r2SCAN+U gives the trigonal FeSc₂AlO₆ (101̄0) surface in P31m, No. 157 a surface formation energy of 1.33 J/m2.
r2SCAN+rVV10 predicts that the tetragonal InSe (101) surface in I4₁/a, No. 88 has a surface formation energy of 0.19 J/m2.
r2SCAN+rVV10 predicts that the orthorhombic Ca₂ZrS₄ (001) surface in Pbam, No. 55 has a surface formation energy of 0.82 J/m2.
r2SCAN predicts that the orthorhombic Sc₃Pt₄In (111) surface in Pmma, No. 51 has a surface formation energy of 1.32 J/m2.
r2SCAN+rVV10 gives the rhombohedral Bi₂Po₂Te (011̄8) surface in R3m, No. 160 a surface formation energy of 0.37 J/m2.
LDA predicts that the (110) surface of VPdAu in Imm2 has a surface formation energy of 1.88 J/m2.
r2SCAN predicts that the cubic TaReOsAl (100) surface in F4̄3m, No. 216 has a surface formation energy of 3.26 J/m2.
r2SCAN predicts that the tetragonal Mn₅GeB₂ (001) surface in I4/mcm, No. 140 has a surface formation energy of 1.59 J/m2.
PBEsol predicts that the (310) surface of VMo in Pm-3m has a surface formation energy of 3.34 J/m2.
r2SCAN gives the (001) surface of Hf2MnCo in P4/mmm a surface formation energy of 2.39 J/m2.
r2SCAN+rVV10 gives the monoclinic MgZnScAlS₅ (001) surface in P2₁/m, No. 11 a surface formation energy of 0.13 J/m2.
r2SCAN+rVV10 predicts that the (011) surface of NO2 in P-1 has a surface formation energy of 0.24 J/m2.